HSE06 predicts that Ga2AlP2As (space group P-3m1) (remark: doubtful: it includes the strain energy of another functional's geometry) has an E_f of -0.1 eV per atom.

HSE06 gives Pd₃In (space group R3̄m) a volume per atom of 16 Å^3/atom.